Relaxed structures from a DFT study of the etch step (*NH)(*O)SiF2 + HF(g) → (*NH)SiF3 + *OH (HF breaking the Si-O back bond, with a neighbouring group of the surface as the proton's relay; once the site has reacted with 1 HF) on amorphous Si2N2O with 1.7 NH2, 3.4 OH and 3.4 NH per nm²

They can include metastable forms, forms that only their symmetry keeps from distorting, and reference structures, such as a clean host or a free molecule. Many lattices were held, and may come from another functional. Learned potentials proposed many of the starting structures, and made any amorphous part.

A slab (3 F, 25 H, 38 N, 17 O and 35 Si atoms), relaxed in r2SCAN+rVV10 with the first 43 atoms held:
118
Lattice="10.922 0 0 0.0679 10.7905 0 0 0 25" pbc="T T F"
H 0.708 9.594 6
H 10.115 7.177 6.79
N 0.896 10.101 6.853
H 7.609 5.787 6.981
H 4.85 7.588 7.139
H 3.106 3.447 7.18
H 0.412 4.178 7.151
H 6.426 8.573 7.28
H 3.903 5.499 7.486
H 7.761 3.693 7.649
O 9.733 1.228 7.785
H 4.053 0.94 7.923
N 7.094 8.241 7.956
Si 10.594 10.637 7.956
N 2.712 3.195 8.079
Si 4.576 6.609 8.206
Si 7.427 6.565 8.23
Si 10.137 7.73 8.165
N 9.49 9.339 8.226
N 7.232 0.273 8.261
Si 1.631 9.395 8.302
H 3.095 9.39 8.338
N 7.762 3.069 8.437
Si 1.142 3.917 8.402
H 6.286 0.528 8.525
Si 8.35 1.501 8.583
N 0.922 7.84 8.628
Si 3.59 1.934 8.909
Si 7.85 9.495 8.861
N 6.018 6.035 9.082
N 8.939 6.819 9.06
N 0.775 10.541 9.269
N 3.588 7.161 9.469
O 0.424 2.97 9.571
N 1.164 5.246 9.554
Si 1.85 6.815 9.665
O 4.874 2.335 9.835
O 2.588 1.441 10.069
Si 8.107 3.356 10.133
N 8.503 1.684 10.305
N 9.365 4.446 10.44
Si 9.002 6.091 10.548
Si 0.161 4.258 10.594
Si 1.466 0.43 10.614
N 7.657 9.662 10.611
Si 6.155 5.456 10.714
N 6.689 3.828 10.952
Si 3.835 7.157 11.191
Si 7.774 0.54 11.256
Si 5.572 2.562 11.284
N 7.502 6.329 11.341
O 10.327 6.602 11.31
O 2.445 10.002 11.267
N 2.104 7.232 11.352
O 4.784 5.861 11.484
N 0.458 1.023 11.908
N 6.271 1.109 11.948
Si 1.795 8.751 12.07
N 0.131 9.078 12.103
O 4.417 8.327 12.173
O 4.591 3.346 12.286
Si 7.96 9.226 12.318
N 0.379 4.007 12.352
N 8.813 10.732 12.532
Si 10.4 7.617 12.59
Si 10.477 10.599 12.697
Si 0.834 2.413 12.894
Si 7.926 6.436 12.983
N 8.794 7.914 12.972
Si 5.911 0.212 13.439
N 2.448 2.277 13.37
N 6.627 9.363 13.408
Si 3.725 3.357 13.623
Si 3.984 9.013 13.641
Si 10.634 5.04 13.731
N 8.877 5.177 13.694
N 0.329 6.693 13.741
N 2.33 8.616 13.717
N 4.284 10.715 13.7
O 3.402 4.866 14.149
N 6.746 6.474 14.2
O 10.906 2.119 14.283
O 10.733 10.432 14.322
Si 3.245 1.147 14.456
O 6.611 1.035 14.665
Si 6.48 8.135 14.687
Si 1.401 7.596 14.767
N 4.387 2.406 14.887
O 6.769 3.724 14.878
Si 7.622 5.102 14.934
N 4.808 8.391 15.037
Si 0.336 0.842 15.249
N 0.155 4.543 15.295
Si 6.014 2.369 15.41
N 2.011 0.673 15.534
H 4.321 7.648 15.528
H 10.835 9.02 15.547
H 0.237 3.597 15.613
Si 3.308 5.261 15.71
N 2.394 6.667 15.835
H 0.642 5.204 15.878
O 0.557 8.397 15.915
O 7.42 8.447 15.978
H 4.686 9.605 16.122
H 2.283 0.075 16.308
F 4.761 5.517 16.307
H 7.858 7.651 16.33
N 8.19 5.505 16.496
H 9.554 0.645 16.65
H 9.174 5.301 16.64
O 10.481 0.906 16.668
F 2.716 4.138 16.65
F 4.505 10.36 16.725
H 2.248 7.003 16.784
N 6.189 2.317 17.094
H 7.64 5.213 17.295
H 7.079 2.551 17.507
H 5.77 1.531 17.574

A slab (3 F, 25 H, 38 N, 17 O and 35 Si atoms), relaxed in r2SCAN+rVV10 with the first 43 atoms held:
118
Lattice="10.922 0 0 0.0679 10.7905 0 0 0 25" pbc="T T F"
H 0.708 9.594 6
H 10.115 7.177 6.79
N 0.896 10.101 6.853
H 7.609 5.787 6.981
H 4.85 7.588 7.139
H 3.106 3.447 7.18
H 0.412 4.178 7.151
H 6.426 8.573 7.28
H 3.903 5.499 7.486
H 7.761 3.693 7.649
O 9.733 1.228 7.785
H 4.053 0.94 7.923
N 7.094 8.241 7.956
Si 10.594 10.637 7.956
N 2.712 3.195 8.079
Si 4.576 6.609 8.206
Si 7.427 6.565 8.23
Si 10.137 7.73 8.165
N 9.49 9.339 8.226
N 7.232 0.273 8.261
Si 1.631 9.395 8.302
H 3.095 9.39 8.338
N 7.762 3.069 8.437
Si 1.142 3.917 8.402
H 6.286 0.528 8.525
Si 8.35 1.501 8.583
N 0.922 7.84 8.628
Si 3.59 1.934 8.909
Si 7.85 9.495 8.861
N 6.018 6.035 9.082
N 8.939 6.819 9.06
N 0.775 10.541 9.269
N 3.588 7.161 9.469
O 0.424 2.97 9.571
N 1.164 5.246 9.554
Si 1.85 6.815 9.665
O 4.874 2.335 9.835
O 2.588 1.441 10.069
Si 8.107 3.356 10.133
N 8.503 1.684 10.305
N 9.365 4.446 10.44
Si 9.002 6.091 10.548
Si 0.161 4.258 10.594
Si 1.464 0.43 10.613
N 7.655 9.668 10.61
Si 6.16 5.465 10.72
N 6.69 3.833 10.951
Si 3.834 7.166 11.189
Si 7.775 0.544 11.264
Si 5.573 2.57 11.282
O 10.334 6.602 11.301
O 2.447 10.012 11.274
N 7.507 6.333 11.356
N 2.103 7.236 11.351
O 4.791 5.877 11.492
N 0.448 1.021 11.903
N 6.277 1.124 11.975
Si 1.804 8.756 12.075
N 0.138 9.084 12.1
O 4.397 8.35 12.158
O 4.574 3.372 12.254
N 0.393 4.006 12.343
Si 7.961 9.218 12.311
N 8.81 10.728 12.537
Si 10.412 7.62 12.577
Si 10.475 10.596 12.702
Si 0.831 2.409 12.88
Si 7.953 6.437 13.001
N 8.81 7.919 12.967
N 2.45 2.269 13.336
Si 5.91 0.187 13.443
N 6.624 9.346 13.391
Si 3.712 3.364 13.59
Si 10.647 5.039 13.705
N 8.896 5.163 13.683
N 0.333 6.693 13.73
N 2.323 8.615 13.726
Si 3.986 8.986 13.66
N 4.287 10.697 13.704
O 3.345 4.856 14.13
O 10.917 2.118 14.274
N 6.816 6.482 14.256
O 10.727 10.43 14.331
Si 3.25 1.143 14.404
O 6.598 0.961 14.725
O 6.769 3.689 14.746
Si 6.463 8.13 14.691
N 4.398 2.409 14.838
Si 1.393 7.589 14.769
Si 7.631 5.059 14.933
N 4.806 8.312 14.989
Si 0.337 0.844 15.242
N 0.275 4.515 15.246
Si 6.032 2.363 15.353
N 2.033 0.652 15.497
H 10.791 3.654 15.579
H 4.295 7.688 15.597
H 10.82 9.012 15.567
Si 3.245 5.248 15.687
H 0.05 5.239 15.924
N 2.378 6.667 15.851
O 0.552 8.394 15.922
O 7.452 8.472 15.955
H 7.65 9.407 16.079
H 2.311 10.686 16.14
F 4.712 5.427 16.285
N 8.114 5.198 16.537
O 10.444 0.864 16.634
F 2.722 4.099 16.679
H 2.164 6.946 16.803
H 8.308 6.097 16.949
N 6.314 2.317 17.032
H 7.906 4.47 17.204
H 10.765 1.497 17.292
H 1.368 3.428 17.378
H 6.408 1.419 17.482
H 5.795 2.952 17.622
F 0.669 3.08 17.902

A slab (3 F, 25 H, 38 N, 17 O and 35 Si atoms), relaxed in r2SCAN+rVV10 with the first 43 atoms held:
118
Lattice="10.922 0 0 0.0679 10.7905 0 0 0 25" pbc="T T F"
H 0.708 9.594 6
H 10.115 7.177 6.79
N 0.896 10.101 6.853
H 7.609 5.787 6.981
H 4.85 7.588 7.139
H 3.106 3.447 7.18
H 0.412 4.178 7.151
H 6.426 8.573 7.28
H 3.903 5.499 7.486
H 7.761 3.693 7.649
O 9.733 1.228 7.785
H 4.053 0.94 7.923
N 7.094 8.241 7.956
Si 10.594 10.637 7.956
N 2.712 3.195 8.079
Si 4.576 6.609 8.206
Si 7.427 6.565 8.23
Si 10.137 7.73 8.165
N 9.49 9.339 8.226
N 7.232 0.273 8.261
Si 1.631 9.395 8.302
H 3.095 9.39 8.338
N 7.762 3.069 8.437
Si 1.142 3.917 8.402
H 6.286 0.528 8.525
Si 8.35 1.501 8.583
N 0.922 7.84 8.628
Si 3.59 1.934 8.909
Si 7.85 9.495 8.861
N 6.018 6.035 9.082
N 8.939 6.819 9.06
N 0.775 10.541 9.269
N 3.588 7.161 9.469
O 0.424 2.97 9.571
N 1.164 5.246 9.554
Si 1.85 6.815 9.665
O 4.874 2.335 9.835
O 2.588 1.441 10.069
Si 8.107 3.356 10.133
N 8.503 1.684 10.305
N 9.365 4.446 10.44
Si 9.002 6.091 10.548
Si 0.161 4.258 10.594
Si 1.465 0.431 10.614
N 7.665 9.662 10.611
Si 6.162 5.46 10.719
N 6.686 3.828 10.952
Si 3.831 7.194 11.18
Si 7.785 0.536 11.262
Si 5.583 2.544 11.278
O 10.327 6.612 11.303
N 2.104 7.241 11.349
O 2.444 10.005 11.264
N 7.506 6.327 11.358
O 4.793 5.894 11.509
N 0.47 1.026 11.917
N 6.285 1.102 11.963
Si 1.792 8.759 12.075
N 0.128 9.088 12.101
O 4.396 8.367 12.156
O 4.594 3.285 12.279
N 0.384 4.015 12.34
Si 7.959 9.222 12.321
N 8.816 10.73 12.542
Si 10.403 7.623 12.587
Si 10.482 10.603 12.712
Si 0.834 2.429 12.891
Si 7.953 6.432 13.004
N 8.799 7.918 12.976
Si 5.898 0.195 13.44
N 2.437 2.334 13.405
H 4.204 5.497 13.38
N 6.615 9.354 13.396
Si 3.738 3.399 13.628
Si 10.658 5.042 13.728
N 8.899 5.166 13.697
N 0.326 6.702 13.739
N 2.31 8.632 13.72
Si 3.967 9.013 13.661
N 4.272 10.726 13.72
O 3.57 4.989 13.915
N 6.797 6.475 14.248
O 10.883 2.116 14.259
O 10.721 10.435 14.343
Si 3.238 1.179 14.446
O 6.576 0.979 14.72
Si 6.439 8.127 14.684
O 6.783 3.703 14.793
Si 1.404 7.59 14.774
N 4.385 2.438 14.9
Si 7.638 5.079 14.951
N 4.78 8.295 14.97
Si 0.332 0.865 15.243
N 0.312 4.497 15.238
H 2.86 5.856 15.324
Si 6.031 2.378 15.381
N 2.013 0.653 15.516
H 4.25 7.619 15.513
H 10.934 3.612 15.608
H 10.82 8.994 15.604
N 2.405 6.644 15.793
O 0.575 8.391 15.939
H 0.262 5.21 15.954
O 7.422 8.447 15.956
H 7.466 9.373 16.214
H 2.287 10.688 16.165
N 8.012 5.306 16.578
O 10.505 0.992 16.673
H 9.545 1.063 16.662
H 8.383 6.197 16.88
N 6.422 2.301 17.04
H 8.339 4.543 17.152
Si 2.276 6.557 17.462
H 6.093 1.505 17.57
H 6.258 3.143 17.578
F 3.331 5.514 17.998
F 0.866 6.07 17.985
F 2.572 7.932 18.169

A slab (3 F, 25 H, 38 N, 17 O and 35 Si atoms), relaxed in r2SCAN+rVV10 with the first 43 atoms held:
118
Lattice="10.922 0 0 0.0679 10.7905 0 0 0 25" pbc="T T F"
H 0.708 9.594 6
H 10.115 7.177 6.79
N 0.896 10.101 6.853
H 7.609 5.787 6.981
H 4.85 7.588 7.139
H 3.106 3.447 7.18
H 0.412 4.178 7.151
H 6.426 8.573 7.28
H 3.903 5.499 7.486
H 7.761 3.693 7.649
O 9.733 1.228 7.785
H 4.053 0.94 7.923
N 7.094 8.241 7.956
Si 10.594 10.637 7.956
N 2.712 3.195 8.079
Si 4.576 6.609 8.206
Si 7.427 6.565 8.23
Si 10.137 7.73 8.165
N 9.49 9.339 8.226
N 7.232 0.273 8.261
Si 1.631 9.395 8.302
H 3.095 9.39 8.338
N 7.762 3.069 8.437
Si 1.142 3.917 8.402
H 6.286 0.528 8.525
Si 8.35 1.501 8.583
N 0.922 7.84 8.628
Si 3.59 1.934 8.909
Si 7.85 9.495 8.861
N 6.018 6.035 9.082
N 8.939 6.819 9.06
N 0.775 10.541 9.269
N 3.588 7.161 9.469
O 0.424 2.97 9.571
N 1.164 5.246 9.554
Si 1.85 6.815 9.665
O 4.874 2.335 9.835
O 2.588 1.441 10.069
Si 8.107 3.356 10.133
N 8.503 1.684 10.305
N 9.365 4.446 10.44
Si 9.002 6.091 10.548
Si 0.161 4.258 10.594
Si 1.462 0.431 10.612
N 7.658 9.666 10.613
Si 6.161 5.462 10.72
N 6.689 3.83 10.951
Si 3.85 7.193 11.183
Si 7.778 0.541 11.263
Si 5.578 2.558 11.279
O 10.33 6.607 11.304
O 2.438 10.004 11.268
N 7.507 6.33 11.359
N 2.114 7.224 11.363
O 4.796 5.895 11.49
N 0.437 1.021 11.892
N 6.28 1.115 11.969
Si 1.797 8.754 12.08
N 0.131 9.079 12.103
O 4.573 3.323 12.249
O 4.391 8.38 12.158
N 0.393 4.02 12.344
Si 7.954 9.226 12.325
N 8.809 10.732 12.544
Si 10.403 7.617 12.588
Si 10.474 10.596 12.702
Si 0.813 2.412 12.868
Si 7.946 6.44 13.006
N 8.801 7.922 12.974
H 2.689 5.349 13.128
N 2.426 2.267 13.318
Si 5.894 0.209 13.448
N 6.617 9.369 13.41
Si 3.66 3.408 13.557
Si 10.635 5.036 13.741
N 8.886 5.168 13.699
N 0.333 6.692 13.74
N 2.309 8.627 13.728
Si 3.968 9.012 13.67
N 4.273 10.727 13.732
O 3.248 4.957 13.817
O 10.879 2.125 14.248
N 6.811 6.503 14.264
O 10.728 10.443 14.333
Si 3.229 1.188 14.416
O 6.536 1.019 14.73
Si 6.435 8.143 14.699
N 4.34 2.503 14.85
O 6.767 3.732 14.8
Si 1.39 7.602 14.787
Si 7.628 5.102 14.962
N 4.776 8.304 14.987
Si 0.333 0.875 15.234
N 0.275 4.495 15.257
Si 5.978 2.425 15.368
H 2.786 5.83 15.368
N 2.014 0.683 15.51
H 4.259 7.588 15.488
H 10.891 3.614 15.631
H 10.809 9.024 15.586
N 2.38 6.653 15.819
O 0.544 8.404 15.934
H 0.223 5.213 15.969
O 7.407 8.467 15.981
H 2.301 10.753 16.192
H 7.364 9.372 16.306
N 8.003 5.324 16.59
H 9.544 1.014 16.654
O 10.506 0.997 16.664
H 8.368 6.215 16.898
N 6.312 2.345 17.039
H 8.314 4.559 17.169
Si 2.247 6.602 17.49
H 5.957 1.553 17.559
H 6.148 3.189 17.573
F 0.837 6.119 18.017
F 3.302 5.57 18.051
F 2.537 7.991 18.168

A slab (3 F, 25 H, 38 N, 17 O and 35 Si atoms), relaxed in r2SCAN+rVV10 with the first 43 atoms held:
118
Lattice="10.922 0 0 0.0679 10.7905 0 0 0 25" pbc="T T F"
H 0.708 9.594 6
H 10.115 7.177 6.79
N 0.896 10.101 6.853
H 7.609 5.787 6.981
H 4.85 7.588 7.139
H 3.106 3.447 7.18
H 0.412 4.178 7.151
H 6.426 8.573 7.28
H 3.903 5.499 7.486
H 7.761 3.693 7.649
O 9.733 1.228 7.785
H 4.053 0.94 7.923
N 7.094 8.241 7.956
Si 10.594 10.637 7.956
N 2.712 3.195 8.079
Si 4.576 6.609 8.206
Si 7.427 6.565 8.23
Si 10.137 7.73 8.165
N 9.49 9.339 8.226
N 7.232 0.273 8.261
Si 1.631 9.395 8.302
H 3.095 9.39 8.338
N 7.762 3.069 8.437
Si 1.142 3.917 8.402
H 6.286 0.528 8.525
Si 8.35 1.501 8.583
N 0.922 7.84 8.628
Si 3.59 1.934 8.909
Si 7.85 9.495 8.861
N 6.018 6.035 9.082
N 8.939 6.819 9.06
N 0.775 10.541 9.269
N 3.588 7.161 9.469
O 0.424 2.97 9.571
N 1.164 5.246 9.554
Si 1.85 6.815 9.665
O 4.874 2.335 9.835
O 2.588 1.441 10.069
Si 8.107 3.356 10.133
N 8.503 1.684 10.305
N 9.365 4.446 10.44
Si 9.002 6.091 10.548
Si 0.161 4.258 10.594
Si 1.462 0.433 10.608
N 7.655 9.665 10.61
Si 6.161 5.464 10.723
N 6.689 3.831 10.951
Si 3.833 7.164 11.192
Si 7.771 0.544 11.26
Si 5.568 2.571 11.288
O 10.332 6.597 11.31
N 2.101 7.242 11.349
O 2.449 10.02 11.269
N 7.513 6.323 11.372
O 4.795 5.881 11.494
N 0.432 1.023 11.885
N 6.275 1.121 11.971
Si 1.804 8.764 12.066
N 0.135 9.09 12.082
O 4.396 8.354 12.155
O 4.59 3.364 12.282
N 0.392 4.003 12.334
Si 7.958 9.219 12.312
N 8.804 10.73 12.538
Si 10.415 7.631 12.575
Si 10.469 10.597 12.688
Si 0.825 2.399 12.864
Si 7.972 6.432 13.015
N 8.812 7.922 12.97
N 2.438 2.238 13.32
Si 5.905 0.196 13.442
N 6.623 9.352 13.396
Si 3.666 3.386 13.585
Si 10.677 5.053 13.689
N 8.928 5.164 13.718
N 0.34 6.716 13.735
N 2.318 8.646 13.717
Si 3.986 8.995 13.656
N 4.288 10.705 13.715
O 3.128 4.87 13.953
O 10.904 2.117 14.263
N 6.844 6.487 14.281
O 10.727 10.433 14.316
Si 3.243 1.151 14.409
H 2.246 4.751 14.401
O 6.572 0.987 14.725
Si 6.462 8.136 14.695
N 4.368 2.439 14.846
O 6.781 3.714 14.798
Si 1.405 7.628 14.769
Si 7.657 5.076 14.966
N 4.806 8.307 14.979
Si 0.344 0.843 15.23
N 0.499 4.517 15.15
Si 6.004 2.39 15.359
N 2.025 0.653 15.507
H 0.28 3.597 15.495
H 3.05 6.065 15.456
H 4.284 7.681 15.576
H 10.732 8.944 15.612
H 0.396 5.192 15.9
N 2.42 6.757 15.857
O 0.539 8.397 15.931
O 7.438 8.481 15.969
H 7.427 9.405 16.241
H 2.312 10.734 16.2
H 9.558 1.023 16.649
N 8.063 5.262 16.59
O 10.519 0.962 16.662
H 8.468 6.125 16.922
N 6.347 2.318 17.031
H 8.288 4.471 17.175
H 6.014 1.514 17.546
Si 2.224 6.729 17.525
H 6.151 3.154 17.568
F 0.823 6.162 17.988
F 3.319 5.765 18.128
F 2.412 8.127 18.22

A slab (3 F, 25 H, 38 N, 17 O and 35 Si atoms), relaxed in r2SCAN+rVV10 with the first 43 atoms held:
118
Lattice="10.922 0 0 0.0679 10.7905 0 0 0 25" pbc="T T F"
H 0.708 9.594 6
H 10.115 7.177 6.79
N 0.896 10.101 6.853
H 7.609 5.787 6.981
H 4.85 7.588 7.139
H 3.106 3.447 7.18
H 0.412 4.178 7.151
H 6.426 8.573 7.28
H 3.903 5.499 7.486
H 7.761 3.693 7.649
O 9.733 1.228 7.785
H 4.053 0.94 7.923
N 7.094 8.241 7.956
Si 10.594 10.637 7.956
N 2.712 3.195 8.079
Si 4.576 6.609 8.206
Si 7.427 6.565 8.23
Si 10.137 7.73 8.165
N 9.49 9.339 8.226
N 7.232 0.273 8.261
Si 1.631 9.395 8.302
H 3.095 9.39 8.338
N 7.762 3.069 8.437
Si 1.142 3.917 8.402
H 6.286 0.528 8.525
Si 8.35 1.501 8.583
N 0.922 7.84 8.628
Si 3.59 1.934 8.909
Si 7.85 9.495 8.861
N 6.018 6.035 9.082
N 8.939 6.819 9.06
N 0.775 10.541 9.269
N 3.588 7.161 9.469
O 0.424 2.97 9.571
N 1.164 5.246 9.554
Si 1.85 6.815 9.665
O 4.874 2.335 9.835
O 2.588 1.441 10.069
Si 8.107 3.356 10.133
N 8.503 1.684 10.305
N 9.365 4.446 10.44
Si 9.002 6.091 10.548
Si 0.161 4.258 10.594
Si 1.465 0.431 10.614
N 7.665 9.662 10.611
Si 6.162 5.46 10.719
N 6.686 3.828 10.952
Si 3.831 7.194 11.18
Si 7.786 0.536 11.262
Si 5.584 2.544 11.278
O 10.327 6.612 11.304
N 2.104 7.241 11.35
O 2.444 10.005 11.264
N 7.506 6.327 11.358
O 4.793 5.894 11.509
N 0.469 1.025 11.917
N 6.285 1.102 11.963
Si 1.792 8.759 12.075
N 0.128 9.087 12.101
O 4.395 8.367 12.156
O 4.593 3.284 12.279
N 0.384 4.016 12.34
Si 7.959 9.222 12.321
N 8.816 10.73 12.542
Si 10.403 7.623 12.588
Si 10.482 10.602 12.712
Si 0.833 2.429 12.89
Si 7.953 6.432 13.004
N 8.799 7.918 12.976
Si 5.897 0.195 13.441
N 2.437 2.333 13.405
H 4.202 5.495 13.373
N 6.615 9.354 13.396
Si 3.738 3.398 13.627
Si 10.657 5.042 13.727
N 8.898 5.166 13.697
N 0.326 6.703 13.741
N 2.31 8.631 13.721
Si 3.967 9.013 13.662
N 4.272 10.726 13.721
O 3.57 4.989 13.911
N 6.797 6.476 14.248
O 10.882 2.116 14.257
O 10.722 10.435 14.343
Si 3.237 1.179 14.447
O 6.576 0.98 14.72
Si 6.438 8.127 14.685
O 6.78 3.703 14.79
Si 1.404 7.589 14.776
N 4.384 2.438 14.9
Si 7.638 5.078 14.95
N 4.78 8.295 14.971
Si 0.33 0.865 15.243
N 0.31 4.496 15.238
H 2.862 5.854 15.314
Si 6.03 2.378 15.38
N 2.012 0.654 15.517
H 4.25 7.62 15.514
H 10.93 3.611 15.607
H 10.822 8.991 15.61
N 2.408 6.639 15.79
O 0.58 8.39 15.943
H 0.255 5.208 15.954
O 7.422 8.448 15.957
H 7.463 9.374 16.216
H 2.285 10.689 16.165
N 8.013 5.299 16.578
O 10.499 0.997 16.67
H 9.539 1.072 16.656
H 8.394 6.185 16.882
N 6.423 2.302 17.038
H 8.323 4.53 17.153
Si 2.283 6.53 17.458
H 6.104 1.5 17.565
H 6.246 3.14 17.579
F 3.327 5.466 17.974
F 0.868 6.055 17.981
F 2.599 7.889 18.185

A slab (3 F, 25 H, 38 N, 17 O and 35 Si atoms), relaxed in r2SCAN+rVV10 with the first 43 atoms held:
118
Lattice="10.922 0 0 0.0679 10.7905 0 0 0 25" pbc="T T F"
H 0.708 9.594 6
H 10.115 7.177 6.79
N 0.896 10.101 6.853
H 7.609 5.787 6.981
H 4.85 7.588 7.139
H 3.106 3.447 7.18
H 0.412 4.178 7.151
H 6.426 8.573 7.28
H 3.903 5.499 7.486
H 7.761 3.693 7.649
O 9.733 1.228 7.785
H 4.053 0.94 7.923
N 7.094 8.241 7.956
Si 10.594 10.637 7.956
N 2.712 3.195 8.079
Si 4.576 6.609 8.206
Si 7.427 6.565 8.23
Si 10.137 7.73 8.165
N 9.49 9.339 8.226
N 7.232 0.273 8.261
Si 1.631 9.395 8.302
H 3.095 9.39 8.338
N 7.762 3.069 8.437
Si 1.142 3.917 8.402
H 6.286 0.528 8.525
Si 8.35 1.501 8.583
N 0.922 7.84 8.628
Si 3.59 1.934 8.909
Si 7.85 9.495 8.861
N 6.018 6.035 9.082
N 8.939 6.819 9.06
N 0.775 10.541 9.269
N 3.588 7.161 9.469
O 0.424 2.97 9.571
N 1.164 5.246 9.554
Si 1.85 6.815 9.665
O 4.874 2.335 9.835
O 2.588 1.441 10.069
Si 8.107 3.356 10.133
N 8.503 1.684 10.305
N 9.365 4.446 10.44
Si 9.002 6.091 10.548
Si 0.161 4.258 10.594
Si 1.465 0.43 10.614
N 7.669 9.657 10.609
Si 6.163 5.461 10.72
N 6.687 3.829 10.952
Si 3.832 7.192 11.181
Si 7.785 0.534 11.259
Si 5.584 2.543 11.278
O 10.323 6.621 11.301
N 2.103 7.242 11.349
O 2.444 10.005 11.266
N 7.508 6.331 11.359
O 4.793 5.892 11.507
N 0.47 1.023 11.92
N 6.28 1.093 11.948
Si 1.797 8.758 12.079
N 0.132 9.087 12.122
O 4.394 8.364 12.161
O 4.602 3.283 12.287
N 0.382 4.014 12.339
Si 7.958 9.217 12.317
N 8.815 10.726 12.539
Si 10.406 7.619 12.593
Si 10.48 10.606 12.716
Si 0.838 2.431 12.887
Si 7.95 6.43 13.006
N 8.802 7.919 12.995
Si 5.901 0.194 13.436
N 2.44 2.329 13.401
H 4.209 5.5 13.414
N 6.614 9.35 13.388
Si 3.739 3.397 13.632
Si 10.652 5.033 13.731
N 8.893 5.165 13.705
N 0.332 6.687 13.733
N 2.316 8.624 13.724
Si 3.973 9.007 13.672
N 4.276 10.72 13.73
O 3.559 4.986 13.923
N 6.79 6.481 14.242
O 10.879 2.128 14.252
O 10.708 10.456 14.358
Si 3.239 1.177 14.45
O 6.593 1.005 14.681
Si 6.438 8.139 14.692
O 6.746 3.719 14.79
Si 1.404 7.579 14.769
N 4.378 2.437 14.909
Si 7.62 5.081 14.953
N 4.782 8.285 14.983
N 0.306 4.492 15.244
Si 0.328 0.894 15.251
Si 6.029 2.373 15.374
H 2.825 5.83 15.363
N 2.006 0.664 15.519
H 4.258 7.59 15.506
H 10.959 9.13 15.476
H 10.891 3.627 15.63
N 2.383 6.637 15.811
H 8.255 8.78 15.814
H 0.267 5.217 15.949
O 0.54 8.408 15.888
O 7.34 8.544 15.998
H 2.282 10.73 16.2
N 7.996 5.273 16.581
H 9.54 1.036 16.682
O 10.503 1.02 16.68
H 8.402 6.123 16.94
N 6.433 2.252 17.026
H 8.171 4.474 17.173
H 6.282 1.356 17.471
Si 2.259 6.614 17.483
H 6.124 2.991 17.644
F 0.84 6.162 18.015
F 3.302 5.58 18.056
F 2.567 8.012 18.135

A slab (3 F, 25 H, 38 N, 17 O and 35 Si atoms), relaxed in r2SCAN+rVV10 with the first 43 atoms held:
118
Lattice="10.922 0 0 0.0679 10.7905 0 0 0 25" pbc="T T F"
H 0.708 9.594 6
H 10.115 7.177 6.79
N 0.896 10.101 6.853
H 7.609 5.787 6.981
H 4.85 7.588 7.139
H 3.106 3.447 7.18
H 0.412 4.178 7.151
H 6.426 8.573 7.28
H 3.903 5.499 7.486
H 7.761 3.693 7.649
O 9.733 1.228 7.785
H 4.053 0.94 7.923
N 7.094 8.241 7.956
Si 10.594 10.637 7.956
N 2.712 3.195 8.079
Si 4.576 6.609 8.206
Si 7.427 6.565 8.23
Si 10.137 7.73 8.165
N 9.49 9.339 8.226
N 7.232 0.273 8.261
Si 1.631 9.395 8.302
H 3.095 9.39 8.338
N 7.762 3.069 8.437
Si 1.142 3.917 8.402
H 6.286 0.528 8.525
Si 8.35 1.501 8.583
N 0.922 7.84 8.628
Si 3.59 1.934 8.909
Si 7.85 9.495 8.861
N 6.018 6.035 9.082
N 8.939 6.819 9.06
N 0.775 10.541 9.269
N 3.588 7.161 9.469
O 0.424 2.97 9.571
N 1.164 5.246 9.554
Si 1.85 6.815 9.665
O 4.874 2.335 9.835
O 2.588 1.441 10.069
Si 8.107 3.356 10.133
N 8.503 1.684 10.305
N 9.365 4.446 10.44
Si 9.002 6.091 10.548
Si 0.161 4.258 10.594
Si 1.462 0.431 10.612
N 7.658 9.666 10.613
Si 6.161 5.462 10.72
N 6.689 3.83 10.952
Si 3.85 7.193 11.182
Si 7.778 0.541 11.263
Si 5.578 2.558 11.279
O 10.33 6.607 11.304
O 2.439 10.004 11.268
N 7.508 6.33 11.359
N 2.115 7.224 11.363
O 4.796 5.896 11.49
N 0.437 1.021 11.891
N 6.279 1.115 11.969
Si 1.798 8.754 12.08
N 0.132 9.079 12.104
O 4.573 3.323 12.249
O 4.391 8.38 12.158
N 0.393 4.02 12.343
Si 7.954 9.226 12.325
N 8.809 10.732 12.544
Si 10.403 7.617 12.588
Si 10.474 10.596 12.701
Si 0.813 2.412 12.867
Si 7.947 6.439 13.006
N 8.801 7.921 12.974
H 2.703 5.356 13.127
N 2.426 2.267 13.318
Si 5.895 0.208 13.448
N 6.617 9.368 13.41
Si 3.66 3.408 13.558
Si 10.637 5.035 13.741
N 8.888 5.168 13.699
N 0.334 6.691 13.739
N 2.309 8.627 13.728
Si 3.969 9.011 13.671
N 4.274 10.726 13.734
O 3.251 4.958 13.821
O 10.878 2.126 14.247
N 6.814 6.502 14.265
O 10.729 10.445 14.333
Si 3.228 1.188 14.417
O 6.537 1.019 14.729
Si 6.436 8.141 14.7
O 6.764 3.733 14.798
Si 1.388 7.602 14.787
N 4.34 2.503 14.851
Si 7.629 5.1 14.961
N 4.776 8.302 14.987
Si 0.332 0.877 15.234
N 0.278 4.495 15.257
Si 5.978 2.424 15.366
H 2.779 5.829 15.377
N 2.014 0.684 15.511
H 4.261 7.584 15.486
H 10.888 3.616 15.632
H 10.808 9.027 15.58
N 2.376 6.655 15.824
O 0.538 8.405 15.931
H 0.23 5.213 15.968
O 7.407 8.468 15.981
H 2.301 10.757 16.196
H 7.352 9.369 16.315
N 8.008 5.31 16.588
H 9.541 1.024 16.651
O 10.504 1 16.663
H 8.4 6.186 16.904
N 6.312 2.34 17.038
H 8.271 4.532 17.175
H 5.984 1.529 17.546
Si 2.247 6.623 17.496
H 6.114 3.17 17.582
F 0.841 6.14 18.033
F 3.309 5.604 18.066
F 2.535 8.022 18.154
